Calculated properties

crystal & symmetry & theory & cell length a [Å] & lattice parameter b [Å] & c [Å] & ρ [g/cm^3] & mean NN distance [Å] & lattice angle β of the conventional cell [°] \\
\hline
IrCo$_{5}$ & C2/m & PBEsol & 8.291 & 2.535 & 6.981 & 12.14 & 2.445 & 114.8 \\